We ran GGA-PBEsol on the (110) surface of Ga4GeS8 [C2/m] (7.0 Å film) (remark: doubtful: it includes the strain energy of another functional's geometry) and found that its surface formation energy is -0.01 J m⁻².

When bulk SnO2 (rutile, P42/mnm) is measured, the band gap is 3.7 eV. We ran HSEsol on the (100) surface of rutile SnO2 [P42/mnm] (11.9 Å film) and found that its computed direct gap Eg,dir is 3.075 eV.

We ran LDA on a (110) film of TaNi2 (about 11 Å thick, with Al for the outermost Ni) and found that its electronic DOS in a window of about ±0.2 eV centered on the Fermi energy is 0.771 states/eV per atom.

When the (100) surface of Li2CaGeO4 [I-42m] (10.3 Å film) is calculated with GGA-PBE (remark: doubtful: it includes the strain energy of another functional's geometry), the surface formation energy is 0.94 J m⁻².

When CdGeP2 (chalcopyrite, I-42d) is measured, the electron affinity is 3.98 eV. When the (110) surface of chalcopyrite CdGeP2 [I-42d] (8.1 Å film) is calculated with WC, the electron affinity is 4.44 eV.

When Li substituting for Be in α-quartz BeF2 [P3121] (5.56% Li) is calculated with GGA-PBE, the M_tot per cell is 1 μ_B and the maximum site-projected spin moment is 0.154 μ_B.

When Si-site In in Heusler Co2MnSi (1 out of 8) is calculated with GGA-PBEsol, the ΔE_sub is 2.24 eV.

We ran r²SCAN on Sb-site Sn in In3As2Sb [P3m1] (1 out of 4) and found that its ΔE_sub is 0.82 eV.

When a (001) film of LiZn (about 7 Å thick, with Ag for the outermost Li) is calculated with GGA-PBE (remark: doubtful), the electronic DOS in a window of about ±0.2 eV centered on the Fermi energy is 0.378 states/eV per atom.

When the (010) PdAuSn8 surface [C222] (t_film = 5.8 Å) is calculated with GGA-PBEsol, the work function Φ is 4.16 eV.

We ran GGA-PBEsol on the (11-20) CoAl surface [R-3m] (t_film = 6.7 Å) and found that its electronic DOS in a window of about ±0.2 eV centered on the Fermi energy is 1.019 states/eV per atom, its degree of spin polarisation around EF is -41.65 % and its maximum site-projected spin moment is 1.046 μ_B.

We ran PBE+D3(BJ) on the (110) half-Heusler LiZnN surface (t_film = 8.6 Å) (remark: doubtful: it includes the strain energy of another functional's geometry) and found that its surface formation energy is 1.61 J m⁻².

We ran r²SCAN on Se-site Cl (site 4 of 5) in a sheet of Sn3SSe5 (1 out of 15) and found that its ΔE_sub is -0.72 eV.

In the lab, SiO2 (phase not stated) shows a mean surface energy of 0.3 J/m². We ran GGA-PBE on the (110) face of orthorhombic tridymite (SiO2) [C222_1] (t_film = 13.1 Å) and found that its surface formation energy is 1.76 J m⁻².

We ran HSE03 on ordered InGa0.5Al0.5O3 [P-6m2] and found that its computed largest energy gap near the Fermi level is 3.530 eV and its computed HOMO-LUMO gap is 3.530 eV.

We ran PET-OMAD-S (machine-learned potential) on a neutral Zn-on-Hg antisite in HgZnS2 [P3m1] (36-atom cell, from the pure elements) and found that its E_f is -1.37 eV.

Experimentally, ZnSe (F-43m) has a hole mass of 0.6 m_e (density-of-states). When zinc-blende ZnSe [F-43m] is calculated with WC, the harmonic mean of the directional hole effective masses is 0.210 m0.

When CdHg5S6 [P31m] is calculated with PET-OMat-S (machine-learned potential), the E_f is -0.21 eV/atom.

When a free-standing 2D crystal of MoSeS [C2/m] (2-layer-thick film) is calculated with optB86b-vdW, the ionisation energy is 5.37 eV.

We ran LDA on a free-standing 2D crystal of ordered AlTe0.5Se0.5 (remark: doubtful) and found that its electron affinity is 3.66 eV.

When neutral Al on the Zn site in ZnInAlS4 [R3m] (periodic cell with 28 atoms) is calculated with PBE+D3, the computed largest energy gap near the Fermi level is 1.475 eV and the computed HOMO-LUMO gap is 0.000 eV.

When a sheet of TaWS4 [Pmma] (4 layers) is calculated with PBE+rVV10L, the electronic DOS in a window of about ±0.2 eV centered on the Fermi energy is 0.438 states/eV per atom.

We ran optB88-vdW on Ge2SbGaTe5 [P3m1] and found that its electronic DOS in a window of about ±0.4 eV centered on the Fermi energy is 0.326 states/eV per atom.

When antifluorite Ca2Si is calculated with r²SCAN, the V/N is 30.7 Å³ per atom.